Sr₂Bi₂O₇ [C2/m] by PET-OMat-S (machine-learned potential) -> Hill-averaged shear modulus G_H 18.42 GPa, aggregate Young's modulus Y (VRH) 50.21 GPa, Poisson's ratio ν_H in the Hill approximation 0.363, polycrystalline longitudinal sound velocity 4.038 km s⁻¹, transverse acoustic velocity v_T in polycrystalline form 1.872 km s⁻¹, elastic Debye temperature θ_D 230.3 K
CrRhF6 [P-31c] by r2SCAN meta-GGA -> volume 11.3 Å³ per atom
CrNiSn [F-43m] by MS-PBEl (remark: not the ground state) -> N(E) within ~0.2 eV of E_F 1.045 states/eV per atom, average v_F 3.390 10⁵ m/s, spin polarisation in the vicinity of the Fermi level 24.51 %, maximum atom-resolved spin moment 3.341 Bohr magnetons
Bi₂Sb₂O₃ [R-3m] by r²SCAN+D3(BJ) -> volume 20.7 Å³ per atom
Sc2MnCo3 [Cmmm] by r2SCAN meta-GGA -> net magnetic moment μ 0.80 μ_B/atom
Pd6Cu [R-3] by EAM (force field) -> Hill-averaged shear modulus G_H 50.22 GPa, aggregate Young's modulus Y (VRH) 138.4 GPa, second-order elastic constant C11 271.6 GPa, second-order elastic constant C12 154.2 GPa, second-order elastic constant C13 138.4 GPa, second-order elastic constant C33 287.2 GPa
HfRuSi [P-62m] by SCAN (remark: doubtful: it includes the strain energy of another functional's geometry) -> formation energy from the elements -1.00 eV atom⁻¹
VZrInAl [P4mm] by PET-OMAD-S (machine-learned potential) -> Hill-averaged shear modulus G_H 54.50 GPa, aggregate Young's modulus Y (VRH) 141.1 GPa, second-order elastic constant C11 189.0 GPa, second-order elastic constant C12 67.47 GPa, second-order elastic constant C13 90.00 GPa, second-order elastic constant C33 158.8 GPa